Calculated properties

formula & space group & theory & reflectance at 450 nm [%] & reflectance at 550 nm [%] & reflectance at 633 nm [%] & reflectance at 650 nm [%] \\
\hline
CuTe2 & Pnnm & r2SCAN+rVV10 & 42 & 53 & 58 & 58 \\
La$_2$Cu$_3$Ga$_4$Al & P$\bar{4}$m2, tetragonal & r²SCAN & 51 & 53 & 54 & 54 \\
Ca4Pd & Ibam & r²SCAN & 55 & 73 & 79 & 80 \\
Th$_5$Ge$_4$As & I4/m, tetragonal & r²SCAN & 42 & 41 & 40 & 40 \\
HfRhIrCu & Pmmm, orthorhombic & r²SCAN & 56 & 56 & 57 & 56 \\
IrPtZnGa & Pmmm, orthorhombic & r²SCAN & 48 & 51 & 53 & 54 \\
Y$_3$Zn$_2$Ga & P4/mmm, tetragonal & r²SCAN & 54 & 53 & 53 & 54 \\
SrPdAl$_3$ & I4mm, tetragonal & r²SCAN & 50 & 65 & 70 & 70 \\
LaPd$_5$InP$_2$ & P4/mmm, tetragonal & r²SCAN & 49 & 55 & 60 & 60 \\
La$_4$SnPS$_2$ & P2/m, monoclinic & r2SCAN+rVV10 & 32 & 29 & 30 & 30 \\
V$_6$BP$_2$ & P$\bar{6}$2m, hexagonal & r²SCAN & 54 & 57 & 61 & 62 \\
Mg2HfAl5 & I4/mmm & r²SCAN & 66 & 65 & 66 & 66 \\
Ir2FeAl & P4/mmm & r²SCAN & 51 & 51 & 49 & 49 \\
Sr$_4$GaAl$_3$ & Pmm2, orthorhombic & r²SCAN & 42 & 45 & 46 & 46 \\
Ti$_4$Mn$_3$Ga & Pmmm, orthorhombic & r²SCAN & 48 & 45 & 48 & 49 \\
Sc$_5$Ti$_3$N$_8$ & R$\bar{3}$m, rhombohedral & r²SCAN & 23 & 20 & 8 & 8 \\
Zr$_5$Ru$_6$Zn & Immm, orthorhombic & r²SCAN & 51 & 49 & 50 & 50 \\
LaMnC2 & Amm2 & r²SCAN & 40 & 46 & 46 & 45 \\
HfZrZn$_2$In & Amm2, orthorhombic & r²SCAN & 51 & 51 & 52 & 52 \\
Hf$_4$GaSb & P4/mcc, tetragonal & r²SCAN & 47 & 47 & 48 & 49 \\
NbNiSi & Pnma, orthorhombic & r²SCAN & 49 & 51 & 51 & 51 \\
Sr$_2$IrPd$_3$Ge$_4$ & P$\bar{4}$m2, tetragonal & r²SCAN & 49 & 61 & 65 & 65 \\
Ca$_6$Pb$_2$N & Fm$\bar{3}$m, cubic & r²SCAN & 43 & 49 & 47 & 46 \\
V$_2$Co$_2$Au & P4/mbm, tetragonal & r²SCAN & 61 & 59 & 57 & 58 \\